Within r2SCAN+rVV10, Ag4TeSe5 (P-1) is found to have a bulk modulus of 33 GPa.